First-principles data

With DFT (r2SCAN), we obtain for Sc2Al3InN6 (C2/m) a mean electron effective mass of 0.60 m_e. Calculations on Mo1 Sn6 W2 (C222, no. 21) with PET-OMAD-S (machine-learned potential) yield a volume of 19 Å³/atom. With DFT (r2SCAN), we obtain for a (001) slab of Ge1 Si5 Ta3 (C2, no. 5) (13.3 Å film) a work function of 4.3 eV. Calculations on As2 Co1 Ni1 Sr1 (I-4m2, no. 119) with DFT (PBE) yield a formation energy of -0.6 eV/atom. Calculations on Al5 As6 Ga2 In1 P2 (Pm, no. 6) with DFT (PBE) yield a formation energy of -0.5 eV/atom. With DFT (PBEsol), we obtain for Hf1 O6 Sr2 Zr1 (I4/m, no. 87) a hole mass (harmonic mean over directions) of 2.308 m_e. Calculations on gallium incorporated on the tin sublattice in stannite-type Cu2ZnSnS4 (1 in 4) with DFT (PBEsol) (remark: doubtful) yield a mean distance from the doped site to its 4 nearest neighbours of 2.319 Å. With DFT (PBEsol), we obtain for a sheet of PbSe an ionization energy of 4.4 eV.